DFT results

Compound, Space group, Functional, Remark, Result
SnGe3Si2N8, R-3m, PBEsol, doubtful, static permittivity 16.6
MnSc2O, R3m, SevenNet-l3i5 (machine-learned potential), doubtful: it relaxed to a cell whose proportions differ from the given one's by over 8%, lowest optical phonon at the zone centre (negative if imaginary) 105.6 cm⁻¹